Computed values

When Sc₂Cr₂CSi₂ in C2/m, No. 12 (+2% uniaxial strain parallel to [001]) is calculated with r2SCAN, the distance from Cr to its farthest first-shell neighbor is 1.879 Å and the mean transverse strain ε_trans is -0.591 %.
When Zr5Ge3 in P63/mcm is calculated with MACE-MPA-0 (machine-learned potential), the atomic volume is 19.8 Å^3/atom.
When Cd2GeSe4 in Aem2 is calculated with r2SCAN, the density is 5.329 g cm⁻³, the mean NN distance is 2.467 Å, the unit-cell parameter a is 8.125 Å, the cell parameter along the b axis is 7.994 Å and the unit-cell parameter c is 11.77 Å.
We ran HSE12s on FeZn₁₂ in Im3̄, No. 204 and found that its net magnetization is 0.23 μB/atom.
When Nb₂BiN₆ in C2/m, No. 12 is calculated with HSE06, the electronic DOS in a window of about ±0.2 eV centered on the Fermi energy is 0.558 states/eV per atom.
We ran r2SCAN on In₃GaAl₂Sb₆ in C222, No. 21 and found that its atomic volume is 32.1 Å^3/atom.
We ran rVV10 on C7H5P in Pc (at 1.5 GPa) (remark: doubtful: the cell isn't fully relaxed) and found that its atomic volume is 10.6 Å^3/atom.
We ran vdW-DF2 on CSe₂ in Pa3̄, No. 205 and found that its total energy with respect to the R3̄c structure is 964.3 meV atom⁻¹.
We ran r2SCAN on Ti₉Al₃C₂N in P3̄m1, No. 164 and found that its electronic DOS in a window of about ±0.4 eV centered on the Fermi energy is 0.769 states/eV per atom.
When C10H10I4N2Pt in C2/m is calculated with mBEEF, the effective mass of electrons is 3.71 m_e.
When SrCaMgPAs in Cmc2₁, No. 36 (ε_biax = +2.4% in the (100) plane) is calculated with HSE06, the computed minimum direct band gap is 2.043 eV, the strain-induced change in total energy is 7.677 meV atom⁻¹ and the mean biaxial stress (tension positive) is 1.997 GPa.
We ran EV93 on CaRhO6Br in P312 (on the lattice of SrRhO6Br) and found that its computed energy gap is 0.66 eV.
When NbReS₄ in R3m, No. 160 is calculated with r²SCAN+D3(BJ), the E_f is -0.87 eV atom⁻¹.
We ran r2SCAN on B₄AlP₃Sb₂ in Imm2, No. 44 and found that its electronic DOS in a window of about ±0.2 eV centered on the Fermi energy is 0.152 states/eV per atom.
We ran PET-OMat-S (machine-learned potential) on Pb₄SSeTe₂ in Imma, No. 74 (ordered Imma structure with 62% unlike-atom pairs) and found that its E_f is -0.44 eV atom⁻¹.
We ran LDA on Pt₄S₃Se₃Te₂ in Cm, No. 8 and found that its computed energy gap is 0.00 eV.
When InGaAlAs₃ in P3m1, No. 156 is calculated with SCAN, the atomic volume is 24.5 Å^3/atom.
We ran r²SCAN-L on Rb₂InGaAs₂O in Cm, No. 8 (pressure: 1 GPa) (remark: doubtful) and found that its effective mass of electrons is 0.18 m_e.
We ran MS-PBEl on Ba₂IrC₆ in Fm3̄m, No. 225 and found that its electronic DOS in a window of about ±0.2 eV centered on the Fermi energy is 0.902 states/eV per atom.
We ran MACE-MPA-0 (machine-learned potential) on Pt₃IrGe₄ in C2/m, No. 12 and found that its lowest Γ-point phonon frequency excluding acoustic modes (imaginary reported as negative) is 11.32 cm^-1.
When Cd₃Zn₃S₂Se₄ in P3m1, No. 156 is calculated with TASK, the hole effective mass mh* harmonically averaged over directions is 0.474 m_e.
When Ca₂IrGaO₆ in C2/m, No. 12 (+1.5% (010) biaxial strain, out-of-plane dimension fixed) is calculated with PBEsol, the net magnetization is 0.17 μB/atom.
When AlB₃N₄ in Amm2, No. 38 is calculated with HSE06+BSE, the electron–hole binding energy of the lowest direct excitonic state is 0.409 eV and the refractive index at 589 nm including excitonic effects is 2.128.
When MgNi2O4 in Cmcm is calculated with MS-PBEl, the net magnetization is 0.29 μB/atom.